DFT results

* rhombohedral SrPtAl2 (space group R-3m), neutral V_{Sr} center, 32 atoms per supercell, pure elements as reference: r2SCAN+rVV10 defect formation enthalpy ΔHf 2.2 eV
* monoclinic AgCrO3F (space group C2/m), sheet, 1L: DFT (LDA) IP 7.5 eV
* trigonal ZrNbCGe (space group P-3m1): DFT-r2SCAN cell parameter a 3.298 Å, lattice parameter c 13.10 Å
* rhombohedral Sc4RuZnGa2 (space group R-3m), (10-10) surface, thickness t = 5.3 Å: DFT-HSE06 (remark: doubtful: it includes the strain energy of another functional's geometry) surface energy per unit area 1.6 J/m2